At the r2SCAN level, La–Al co-doped polar o-phase HfO2 (Pca2_1) with La on 6.25% and Al on 6.25% of cation sites, compensated by vacancies on 3.12% of O sites (σ = 0, Hf28La2Al2O62 SQS (one configuration), monodomain, direction 1 = longest axis, direction 3 = +P defined from the fluorite structure) (remark: not checked against measurements; the polar phase is strongly distorted) shows a stress-form piezoelectric constant (e33) of -1.68 C/m², a stress-form piezoelectric constant (e31) of -1.80 C/m², a stress-form piezoelectric constant (e32) of -1.79 C/m², a stress-form piezoelectric constant (e15) of -0.24 C/m² and a stress-form piezoelectric constant (e24) of 0.71 C/m².